hexagonal MnCoGe [P6₃/mmc], (112̄0) facet, t_film = 8.2 Å | optB86b-vdW | calculated band gap Eg: 0.00 eV
monoclinic Pb₂SeSO₆ [Pm] | LDA | calculated band gap Eg: 3.01 eV
rock salt ZrN | PBEsol | mean density of states in a window of roughly ±0.2 eV centred on EF: 0.334 states/eV per atom | mean magnitude of the group velocity on the Fermi surface: 10.20 10⁵ m/s
monoclinic manganese zinc chloride MnZnCl₄ [C2/m], 2D sheet, 2-layer | r2SCAN+rVV10 | net magnetization: 0.83 Bohr magnetons per atom
monoclinic Lu₂GeSiO₇ [Cm] | r2SCAN | V/N: 13.1 Å^3/atom
rhombohedral indium gallium oxide InGaO₃ [R3c] | r2SCAN | C44: 71.11 GPa | ν (Hill average): 0.309 | aggregate compressional wave velocity VP: 6.479 km s⁻¹ | polycrystalline shear wave velocity: 3.407 km s⁻¹ | Debye characteristic temperature from elastic data: 510.1 K
tetragonal SnSiO₄ [I4₁md] | PBEsol (remark: doubtful: the cell and its end members may not have kept one structure) | ΔE_mix vs. P42/mnm SnO₂ and P42/mnm SiO₂: 119.6 meV atom⁻¹
tetragonal cadmium zinc indium oxide CdZnIn₄O₈ [I4̄m2], N_O defect (next to 3 In and 1 Zn), on 1 of 16 sublattice sites | PBEsol | total magnetic moment per cell: 1 μ_B | largest local magnetic moment (spin contribution): 0.462 μ_B